DFT results

rev-vdW-DF2 predicts that gaseous NbCl5 in the saturated vapor over solid Nb2Cl10 (C2/m molecular crystal with 3 formula units in the primitive unit cell) (remark: this method missed its lab check on differences between like compounds; melting and decomposition are ignored; this functional's sublimation energies depend on the pseudopotentials) has a mol. frac. at temp. where VP is 1 Torr of 1.

r2SCAN-D4//rev-vdW-DF2 gives gaseous CuC10H19N2 in the saturated vapor over solid Cu2(C10H19N2)2 (C10H19N2 has SMILES CC(C)(C)N=C1CCC(C)(C)[N-]1) (P21/c molecular crystal with 2 formula units in the primitive unit cell) (remark: the same calculation in rev-vdW-DF2 missed its lab check on differences between like compounds; melting and decomposition are ignored; this method overstates metal-organics' vapor pressures, on average over tenfold; a very soft mode may overstate the entropy and pressure) a mol. frac. at temp. where VP is 1 Torr of 2e-20.